Within r²SCAN, NaMgHSe in R-3m is found to have a heat of formation of -0.93 eV per atom.
Within r²SCAN, Y3Ga2Al3 in Cmcm is found to have an average Bader charge of Y of 1.47 e, an average Bader charge of Ga of -1.94 e and an average Bader charge of Al of -0.17 e.
Sr2AuGa3Al4 in P-4m2 was studied in r²SCAN, where its D(EF) equals 0.25 per eV per atom.
BaRuZn2Ge in P4/mmm was studied in r²SCAN, where its heat of formation equals -0.37 eV per atom.
KTlCdCl4 in P21/m was studied in r2SCAN+rVV10, where its EFG Vzz (K) equals -1.03 ×10²¹ V/m², its K-site field-gradient asymmetry parameter equals 0.86, its absolute value of the nuclear quadrupole coupling constant of potassium equals 1.50 MHz, its frequency of the uppermost K NQR line equals 0.836 MHz, its EFG Vzz (Tl) equals -4.52 ×10²¹ V/m² and its Tl-site field-gradient asymmetry parameter equals 0.99.
Within r²SCAN, Sc4Pd3Au2 in C2/m is found to have a spectral position of the reflectivity minimum of 480 nm and a dip reflectance of 35 %.
Sr8IrPd2 in C2/m was studied in r2SCAN+rVV10, where its average Bader charge of Sr equals 0.82 e, its average Bader charge of Ir equals -2.61 e and its average Bader charge of Pd equals -1.97 e.
NaFeF3 in Cmcm was studied in r2SCAN+U, where its density of states effective mass for electrons equals 0.58 m_0, its Nc at 300 K equals 1.1e+19 per cm³, its energy separation to the next conduction band of the same spin equals 0.35 eV, its effective hole mass equals 24 m_0, its valence-band density-of-states effective mass equals 25 m_0 and its VB effective density of states at 300 K equals 3e+21 per cm³.
Within r2SCAN+rVV10, Fr2PtCl6 in Fm-3m is found to have a shortest Pt–Cl bond length of 2.34 Å and a shortest Fr–Cl bond length of 3.65 Å.
SrMgAl4 in P6/mmm was studied in r²SCAN, where its avg. Bader vol. (Sr) equals 20.6 Å^3, its avg. Bader vol. (Mg) equals 6.9 Å^3 and its avg. Bader vol. (Al) equals 26.8 Å^3.
Within r²SCAN, wadeite-type K2TiSi3O9 is found to have a K 3p electron count per atom (filled states) of 6.0, a centroid of the occupied K 3p PDOS (E_VBM = 0) of -11.45 eV, a Ti 3d electron count per atom (filled states) of 1.9, a centroid of the occupied Ti 3d PDOS (E_VBM = 0) of -3.26 eV, a Si 3p electron count per atom (filled states) of 0.9 and a centroid of the occupied Si 3p PDOS (E_VBM = 0) of -4.29 eV.
Within r2SCAN+rVV10, PbMgIn2I6 in R3 is found to have a Pb 6s electron count per atom (filled states) of 2.0, a centroid of the occupied Pb 6s PDOS (E_VBM = 0) of -7.33 eV, a Pb 6p electron count per atom (filled states) of 1.5, an In 5s electron count per atom (filled states) of 2.0, a centroid of the occupied In 5s PDOS (E_VBM = 0) of -2.49 eV and an In 5p electron count per atom (filled states) of 0.9.
Within r2SCAN+U, Cu(BF4)F in C2/c is found to have a shortest B–F bond length of 1.39 Å and a shortest Cu–F bond length of 1.85 Å.
Sc3MnPt4 in P4/mmm was studied in r²SCAN, where its stiffness matrix element C11 equals 188 GPa, its stiffness matrix element C12 equals 138 GPa, its stiffness matrix element C13 equals 142 GPa, its stiffness matrix element C33 equals 169 GPa, its stiffness matrix element C44 equals 61.7 GPa and its stiffness matrix element C66 equals 69.7 GPa.
Within r²SCAN, LiBaGaF6 in P312 is found to have a density of states effective mass for electrons of 0.57 m_0, a Nc at 300 K of 1.1e+19 per cm³, an energy difference between the first and second conduction bands of 2.05 eV, an effective hole mass of 5.7 m_0, a valence-band density-of-states effective mass of 18 m_0 and a VB effective density of states at 300 K of 2e+21 per cm³.
LaAc(AsO4)2 in I-4m2 was studied in HSE06, where its theoretical electronic band gap equals 5.94 eV.
Within r²SCAN, recoil-free γ-ray resonance absorption by europium-151 in EuPd2Al3 in P6/mmm is found to have a mean IS (vs. EuF3) of -6.8 mm/s.
Mg3Mn4O7 in Immm was studied in r2SCAN+U, where its conduction-band effective mass equals 0.34 m_0.
Within r²SCAN, SmPd2Ga2 in I4/mmm is found to have an absolute value of the nuclear quadrupole coupling constant of gallium of 3.28 MHz and a frequency of the uppermost Ga NQR line of 1.64 MHz.
Within r2SCAN+U+rVV10, CuMnBr3 in P21/m is found to have a density of states effective mass for electrons of 0.34 m_0, a Nc at 300 K of 5e+18 per cm³, an energy separation to the next conduction band of the same spin of 0.20 eV, an effective hole mass of 5.0 m_0, a valence-band density-of-states effective mass of 7.9 m_0 and a VB effective density of states at 300 K of 5.5e+20 per cm³.
Within r²SCAN, SrLa3Ga2 in Pmc21 is found to have a Ga 4p electron count per atom (filled states) of 2.4 and a barycentre of the filled part of the Ga 4p band referenced to the Fermi energy of -1.22 eV.
MgH2F6 in C2/c was studied in r²SCAN, where its energy separation between the two highest valence bands equals 0.00 eV.
Within r²SCAN, Fe5Pt6Ge in Immm is found to have a local magnetic moment on Ge of -0.03 Bohr magnetons.
TaNb6 in I4/mmm was studied in r²SCAN, where its avg. Bader vol. (Ta) equals 19.0 Å^3 and its avg. Bader vol. (Nb) equals 17.9 Å^3.
Within r2SCAN+rVV10, Cs3AsCl6 in P21/c is found to have a Cs 5p electron count per atom (filled states) of 6.0, a centroid of the occupied Cs 5p PDOS (E_VBM = 0) of -6.87 eV, an As 4s electron count per atom (filled states) of 2.0, a centroid of the occupied As 4s PDOS (E_VBM = 0) of -8.91 eV, an As 4p electron count per atom (filled states) of 2.2 and a Cl 3p electron count per atom (filled states) of 5.6.
Within r2SCAN+rVV10 shifted to the HSE06 gap, Bi2Te2S in R3m is found to have a theoretical E_onset − Eg of 0.10 eV, an optical absorption edge at 10 μm⁻¹ (direct transitions only) of 1.71 eV, a linear absorption coefficient (direct transitions, 589 nm) of 54 per μm and a limiting efficiency of a 0.5-micrometre-thick solar cell based on the direct absorption spectrum of 30.2 %.
Within r²SCAN, CuMnSe2 in P-4m2 is found to have an intensity reflection coefficient at 450 nm of 26 %, an intensity reflection coefficient at 550 nm of 15 %, an intensity reflection coefficient at 633 nm of 6 % and an intensity reflection coefficient at 650 nm of 5 %.
Gd3Tl5 in Cmcm was studied in r²SCAN, where its average Bader charge of Gd equals 1.42 e and its average Bader charge of Tl equals -0.85 e.
Mn2IrSi in I-4m2 was studied in r²SCAN, where its Mn 3d partial density of states at the Fermi level per eV per Mn atom equals 0.56, its Ir 5d partial density of states at the Fermi level per eV per Ir atom equals 0.30 and its Si 3p partial density of states at the Fermi level per eV per Si atom equals 0.22.
Sn3TeSe8 in R-3m was studied in r2SCAN+rVV10, where its Fermi-level DOS including spin-orbit effects equals 0.05 per eV per atom.
ordered Ga0.5Al0.5Sb in I-42d was studied in r2SCAN+rVV10, where its volume equals 28.8 Å³ per atom.
Within r²SCAN, Sc3Rh2 in P4/mmm is found to have a net magnetization of 0.14 T and a DOS spin polarization at EF of 33 %.